the Rb2GeB4O9 (100) surface (P2_1) (outermost layer O (out of BO), subsurface B, O, O, BO, O, 2 O, BO, B (out of BO) and Rb3Ge2O2) was studied in r²SCAN, where its outer atoms move out from slab middle (O) equals -1.19 Å.
the double perovskite Sr2DyRuO6 (010) surface (outermost layer O, subsurface O and Sr) was studied in r²SCAN, where its outer atoms move out from slab middle (O) equals -0.35 Å.
Within r2SCAN+rVV10, the Cs3HgCl5 (011) surface (Pnma) (outermost layer Cl, subsurface Cl and Hg) is found to have an outer atoms move out from slab middle (Cl) of -0.48 Å.
The (001) surface of Ba2CrO3F (P4/nmm) (ending in F over Ba) was studied in r2SCAN+U, where its outer atoms move out from slab middle (F) equals -0.12 Å.